| Compound | Symmetry | Method | Remark | Result |
|---|---|---|---|---|
| Ca<sub>2</sub>Pt<sub>3</sub>CuSi<sub>4</sub> | P-4m2, No. 115 | r2SCAN meta-GGA | - | calculated band gap 0.00 eV |
| RbAgTmCl5 | C2/c | r2SCAN+rVV10 | - | m<sub>e</sub>* at 4° from [101] 0.42 m_e; electron effective mass along [010] 0.50 m_e; m<sub>e</sub>* at 13° from [10−1] 0.84 m_e |
| KSr<sub>2</sub>Cd<sub>2</sub>Sb<sub>3</sub> | Pnma, No. 62 | r2SCAN+rVV10 | - | ΔE(VB1–VB2) 0.00 eV |
| LaAlGe | I4<sub>1</sub>md, No. 109 | r2SCAN meta-GGA | - | N_5d(E<sub>F</sub>) of La in states/(eV·La atom) 0.17; N_4f(E<sub>F</sub>) of La in states/(eV·La atom) 0.034; N_3p(E<sub>F</sub>) of Al in states/(eV·Al atom) 0.062; N_4s(E<sub>F</sub>) of Ge in states/(eV·Ge atom) 0.012; N_4p(E<sub>F</sub>) of Ge in states/(eV·Ge atom) 0.047 |
| Ta<sub>8</sub>N | P4<sub>2</sub>/mnm, No. 136 | r2SCAN meta-GGA | - | average Bader volume of Ta 17.4 Å3; average Bader volume of N 10.1 Å3 |
| La<sub>2</sub>Zr<sub>2</sub>O<sub>5</sub>Se<sub>2</sub> | I4/mmm, No. 139 | r2SCAN meta-GGA | - | compression modulus 112 GPa |
| RbAg<sub>3</sub>Zn<sub>4</sub>F<sub>12</sub> | Im-3, No. 204 | r2SCAN + SOC | - | energy separation between the VBM and the split-off band 0.017 eV; valence-band spin splitting 0.00 meV; linear spin-splitting coefficient for holes 0.00 eV Å; spin splitting of the conduction band 0.00 meV; conduction band spin splitting parameter α<sub>c</sub> 0.00 eV Å |
| MgZn5Ga2 | Immm | r2SCAN meta-GGA | - | average Bader volume of Mg 8.1 Å3; average Bader volume of Zn 16.6 Å3; average Bader volume of Ga 21.3 Å3 |
| BaAgAuZn<sub>2</sub> | Imm2, No. 44 | r2SCAN meta-GGA | - | interband imaginary permittivity ε″ at 0.5 eV 73; interband imaginary permittivity ε″ at 0.75 eV 50; interband imaginary permittivity ε″ at 1 eV 41; interband imaginary permittivity ε″ at 1.25 eV 27; interband imaginary permittivity ε″ at 1.5 eV 21; interband imaginary permittivity ε″ at 2 eV 11 |
| InRh4Te8 | F-43m | r2SCAN+rVV10 | metallic, and in good metals electrons carry most of the heat | bulk/shear modulus ratio 5.15; longitudinal elastic wave velocity (v<sub>l</sub>) 3.11 km/s; S-wave velocity V<sub>S</sub> 1.22 km/s; v<sub>m</sub> 1.39 km/s; Debye temperature 136 K; minimum lattice thermal conductivity κ<sub>min</sub> 0.34 W/m·K |
| KInSnCl6 | P312 | r2SCAN+rVV10 shifted to the HSE06 gap | - | threshold energy for direct absorption of 1 per micrometer 4.03 eV; calculated onset energy in excess of the band gap E<sub>g</sub> 0.38 eV; threshold energy for direct absorption of 10 per micrometer 4.83 eV; direct absorption coefficient at 589 nm 0.00 per μm; limiting efficiency of a 0.5-micrometre-thick solar cell based on the direct absorption spectrum 0.0 % |
| YCrIrO6 | P-31c | r2SCAN+U | - | O 2p electron count per atom (filled states) 4.9; occupied O 2p band center relative to the valence band maximum -3.55 eV |
| Ir<sub>6</sub>Zn<sub>5</sub>Sn | Immm, No. 71 | r2SCAN meta-GGA | - | principal EFG component V<sub>zz</sub> at the Sn site 0.51 ×10²¹ V/m²; η of the EFG at Sn 0.44 |
| Ni2SnAs | Pmmn | r2SCAN meta-GGA | - | calculated E<sub>g</sub> (with SOC) 0.00 eV |
| YPd<sub>14</sub>In | P4/mmm, No. 123 | r2SCAN meta-GGA | - | Y 4d electron count per atom (filled states) 1.9; normalized first moment of the occupied Y 4d projected density of states about E<sub>F</sub> -3.07 eV; Pd 4d electron count per atom (filled states) 9.3; normalized first moment of the occupied Pd 4d projected density of states about E<sub>F</sub> -2.46 eV; In 5s electron count per atom (filled states) 1.1; normalized first moment of the occupied In 5s projected density of states about E<sub>F</sub> -6.45 eV |
| VSBr | P2<sub>1</sub>/m, No. 11 | r2SCAN+rVV10 | - | depth of the opposite-spin VBM below the overall VBM 1.46 eV; opposite-spin conduction band edge above the CBM 0.30 eV |